DFT results

YCaS2(110) surface (space group P4/mmm, tetragonal), 8.3 Å film | DFT-HSE06 | electronic density of states near the Fermi level (within about 0.2 eV): 0.204 states/eV per atom
Ta5Mo2, (0001) film, about 13 Å thick ({111} on the underlying cubic axes) | vdW-DF-C09 | electronic density of states near the Fermi level (within about 0.2 eV): 1.114 states/eV per atom
ZrCo6Si6 (space group P6/mmm), (10-11) surface, 3.7 Å film | DFT-PBEsol | electronic density of states near the Fermi level (within about 0.2 eV): 1.029 states/eV per atom
YbIn3 (space group Pm-3m), (111) surface, 5.3 Å film | DFT-HSE06 (remark: doubtful) | electronic density of states near the Fermi level (within about 0.2 eV): 0.288 states/eV per atom
Pd8Si2S (space group C2/m), (110) surface, 11.5 Å film | TM | electronic density of states near the Fermi level (within about 0.2 eV): 0.476 states/eV per atom
Sc4Co2Au (space group R-3m), (0001) surface, 21.3 Å film | DFT (LDA) | electronic density of states near the Fermi level (within about 0.2 eV): 0.652 states/eV per atom
NbTaC2(001) surface (space group I41/amd, tetragonal), 4.4 Å film | DFT-HSE06 | electronic density of states near the Fermi level (within about 0.2 eV): 0.267 states/eV per atom
CdSnSe2(110) surface (space group P4/mmm, tetragonal), 5.8 Å film | DFT-PBEsol | electronic density of states near the Fermi level (within about 0.2 eV): 0.253 states/eV per atom
RuPtP, (110) film, about 8 Å thick | HISS+SOC | electronic density of states near the Fermi level (within about 0.2 eV): 0.339 states/eV per atom
Hg2Rb4O (space group C2/m, monoclinic) | DFT (LDA) | electronic density of states near the Fermi level (within about 0.2 eV): 0.372 states/eV per atom
Tc2P3, (100) surface slab, about 10 Å thick | DFT-r2SCAN | electronic density of states near the Fermi level (within about 0.2 eV): 0.495 states/eV per atom
Ru3Sc4Si(110) surface (space group P4/mmm, tetragonal), 11.4 Å film | DFT-r2SCAN | electronic density of states near the Fermi level (within about 0.2 eV): 0.554 states/eV per atom
IrHf4As(101) surface (space group P4/mcc, tetragonal), 4.2 Å film | DFT-r2SCAN | electronic density of states near the Fermi level (within about 0.2 eV): 0.870 states/eV per atom
Ga (space group Cmcm) | TM | electronic density of states near the Fermi level (within about 0.2 eV): 0.349 states/eV per atom | Fermi velocity averaged over the Fermi surface: 13.49 10⁵ m/s
GaCu2BaS4(100) surface (space group I-42m, tetragonal), 9.5 Å film | DFT-PBEsol (remark: doubtful: the cell's symmetry or starting geometry may have kept it from a lower structure) | electronic density of states near the Fermi level (within about 0.2 eV): 0.632 states/eV per atom
Hf2PdH2 (space group I4/mmm) | r2SCAN+SOC | electronic density of states near the Fermi level (within about 0.2 eV): 0.652 states/eV per atom
Cu3AgPd2(101) surface (space group P4/mmm, tetragonal), 5.7 Å film | r2SCAN+rVV10+SOC | electronic density of states near the Fermi level (within about 0.2 eV): 0.331 states/eV per atom
Cu4Ni4Rh (space group I4/mmm, tetragonal) | DFT-HSE06 (remark: doubtful: the run may have ended in a false, metastable or unconverged electronic or spin state) | electronic density of states near the Fermi level (within about 0.2 eV): 0.314 states/eV per atom | spin polarization P close to the Fermi level: -14.53 % | maximum site-projected spin moment: 0.893 μ_B
Cr3Si4(110) surface (space group I4/mmm, tetragonal), 6.4 Å film | r2SCAN+rVV10 | electronic density of states near the Fermi level (within about 0.2 eV): 0.471 states/eV per atom
GaNi5Se2 (space group I4/mmm, tetragonal), atomically thin sheet, 1 layer | rVV10 | electronic density of states near the Fermi level (within about 0.2 eV): 0.524 states/eV per atom
W5V3(110) surface (space group P4/mmm, tetragonal), 6.5 Å film | r2SCAN+SOC | electronic density of states near the Fermi level (within about 0.2 eV): 1.030 states/eV per atom
InRuSc(10-10) surface (space group P-62m, hexagonal), 4.4 Å film | MS1 | electronic density of states near the Fermi level (within about 0.2 eV): 0.646 states/eV per atom
Ti3WIr2 (space group P4/mmm), (101) surface, 8.8 Å film | r2SCAN+rVV10 | electronic density of states near the Fermi level (within about 0.2 eV): 0.887 states/eV per atom
CuTiSb (space group I4/mmm, tetragonal) | DFT (LDA) | electronic density of states near the Fermi level (within about 0.2 eV): 0.572 states/eV per atom